Formula, Symmetry, System, Method, Remark, Result
Ta2Ni, I4/mmm, on the lattice of Ta2Pt, DFT (PBEsol), -, density of states within about 0.2 eV of the Fermi energy 1.043 states/eV per atom; mean Fermi velocity ⟨v_F⟩ 3.646 10⁵ m/s; C11 226.0 GPa; C12 123.4 GPa; C13 98.84 GPa; C33 218.8 GPa
ordered TaGa0.75Al0.25, Pmm2, +0.5% axial strain in the [001] direction, HISS+SOC, -, density of states within about 0.2 eV of the Fermi energy 0.147 states/eV per atom; strain energy per atom 0.374 meV per atom; uniaxial stress (tension positive) 1.246 GPa
Co3CuNi4 intermetallic, Cm, (001) in-plane biaxial strain of -1.5%, DFT (PBEsol), -, density of states within about 0.2 eV of the Fermi energy 1.122 states/eV per atom; electron spin polarization in an energy window around E_F -71.19 %; maximum local spin moment 1.707 μ_B; strain energy per atom 6.990 meV per atom; mean in-plane stress (negative in compression) -7.356 GPa
FeRh2Al3 intermetallic, P4/mmm, +5.4% [100]/[001] shear strain, HSE06 hybrid DFT, -, density of states within about 0.2 eV of the Fermi energy 0.153 states/eV per atom
ZrNb2Mn intermetallic, P4/mmm, +4.5% axial strain in the [110] direction, vdW-DF2, -, density of states within about 0.2 eV of the Fermi energy 1.022 states/eV per atom; mean Fermi velocity ⟨v_F⟩ 3.441 10⁵ m/s; strain energy per atom 6.045 meV per atom; uniaxial stress (tension positive) 2.866 GPa
Hf3Ni3Ge2Si, P-62m, +3.6% biaxial strain in the (10-10) plane, LAK, -, density of states within about 0.2 eV of the Fermi energy 0.433 states/eV per atom
Pu2Co, P-62m, -, r2SCAN meta-GGA, doubtful: it relaxed to a cell whose proportions differ from the given one's by over 8%, density of states within about 0.2 eV of the Fermi energy 2.287 states/eV per atom; electron spin polarization in an energy window around E_F 67.68 %; maximum local spin moment 4.933 μ_B
rhombohedral CuLaO3, -, "[11-20] axis strained by +2%, remaining dimensions unchanged", LAK, -, density of states within about 0.2 eV of the Fermi energy 0.254 states/eV per atom
Bi2RuCoO6 (bismuth ruthenium cobalt oxide), C2/m, -, DFT (PBEsol), -, density of states within about 0.2 eV of the Fermi energy 0.546 states/eV per atom; electron spin polarization in an energy window around E_F 0.44 %; maximum local spin moment 0.655 μ_B
B2 TiNi, Pm-3m, under 4 GPa, r2SCAN meta-GGA, -, density of states within about 0.2 eV of the Fermi energy 1.236 states/eV per atom; mean Fermi velocity ⟨v_F⟩ 3.685 10⁵ m/s
Zr2Hf2Ge3 (zirconium hafnium germanide), C2/m, -, DFT (PBEsol), -, density of states within about 0.2 eV of the Fermi energy 0.491 states/eV per atom
MoPtAgAl intermetallic, F-43m, -, DFT (PBEsol), -, density of states within about 0.2 eV of the Fermi energy 1.066 states/eV per atom; mean Fermi velocity ⟨v_F⟩ 2.239 10⁵ m/s; electron spin polarization in an energy window around E_F 27.18 %; maximum local spin moment 0.735 μ_B
ZrNb2Pt intermetallic, Ama2, -, DFT (PBEsol), -, density of states within about 0.2 eV of the Fermi energy 0.676 states/eV per atom
β-ZnCePO, -, (10-10) in-plane biaxial strain of +0.75%, DFT (PBEsol), -, density of states within about 0.2 eV of the Fermi energy 1.375 states/eV per atom; electron spin polarization in an energy window around E_F 93.58 %; maximum local spin moment 0.848 μ_B; strain energy per atom 1.011 meV per atom; mean in-plane stress (negative in compression) 1.429 GPa
CaFeSi2 (calcium iron silicide), Cmcm, under 10 GPa, DFT (PBEsol), -, density of states within about 0.2 eV of the Fermi energy 0.722 states/eV per atom; maximum local spin moment 0.000 μ_B
LuNiPb intermetallic, P6_3mc, -, AM05, -, density of states within about 0.2 eV of the Fermi energy 0.775 states/eV per atom
Ca2PdAu3In2, P3m1, at 4 GPa, DFT-LDA, -, density of states within about 0.2 eV of the Fermi energy 0.456 states/eV per atom
Ba3GeAlSn2, Imm2, -3% axial strain in the [100] direction, HSE06 hybrid DFT, -, density of states within about 0.2 eV of the Fermi energy 0.467 states/eV per atom; strain energy per atom 6.226 meV per atom; uniaxial stress (tension positive) -1.927 GPa
RuPt, P4/mmm, -, r²SCAN-L, -, density of states within about 0.2 eV of the Fermi energy 1.465 states/eV per atom; mean Fermi velocity ⟨v_F⟩ 4.467 10⁵ m/s
Hf2ZrSe4Te2, Cm, at 2 GPa, BEEF-vdW, -, density of states within about 0.2 eV of the Fermi energy 0.157 states/eV per atom
B11 AgTi, P4/nmm, +0.8% axial strain in the [110] direction, DFT (PBEsol), -, density of states within about 0.2 eV of the Fermi energy 0.462 states/eV per atom; strain energy per atom 0.213 meV per atom; uniaxial stress (tension positive) 0.570 GPa
MnMo7, P4/mmm, -0.8% biaxial strain in the (100) plane, r2SCAN meta-GGA, -, density of states within about 0.2 eV of the Fermi energy 0.653 states/eV per atom; electron spin polarization in an energy window around E_F 23.13 %; maximum local spin moment 2.898 μ_B
USn, I41/amd, -, r2SCAN meta-GGA, doubtful: the cell isn't fully relaxed, density of states within about 0.2 eV of the Fermi energy 1.806 states/eV per atom; mean Fermi velocity ⟨v_F⟩ 1.880 10⁵ m/s; electron spin polarization in an energy window around E_F 64.58 %; maximum local spin moment 2.693 μ_B
Ti2PdNiSi4 (titanium palladium nickel silicide), Pm, -, DFT-LDA, -, density of states within about 0.2 eV of the Fermi energy 0.605 states/eV per atom
TiHfAsB, P6_3mc, -, OFR2, -, density of states within about 0.2 eV of the Fermi energy 0.324 states/eV per atom
TaWMo2C4, P3m1, at 4.5 GPa, DFT-LDA, -, density of states within about 0.2 eV of the Fermi energy 0.343 states/eV per atom
MgLa3O, Pm-3m, at 1 GPa, vdW-DF2, -, density of states within about 0.2 eV of the Fermi energy 0.871 states/eV per atom
ordered MnIr2Ga0.5Al0.5, P4/mmm, -, DFT (PBEsol), -, "density of states within about 0.2 eV of the Fermi energy 0.614 states/eV per atom; electron spin polarization in an energy window around E_F 95.69 %; maximum local spin moment 3.405 μ_B; E_MCA (positive: easy axis, negative: easy plane) 0.040 meV per atom; K_u 0.471 MJ/m³; orbital magnetic moment of the most magnetic element 0.098 μ_B"
TiOBr, Pmmn, -, r²SCAN+rVV10, -, density of states within about 0.2 eV of the Fermi energy 0.543 states/eV per atom
SrCu intermetallic, P6_3/mmc, -, DFT-LDA, -, density of states within about 0.2 eV of the Fermi energy 0.556 states/eV per atom
Mo2Si, P-31m, -, LAK, -, density of states within about 0.2 eV of the Fermi energy 0.404 states/eV per atom
WMo2Ni2, I4mm, -0.8% uniaxial strain along [001], r2SCAN meta-GGA, -, density of states within about 0.2 eV of the Fermi energy 0.313 states/eV per atom; strain energy per atom 1.100 meV per atom; uniaxial stress (tension positive) -3.238 GPa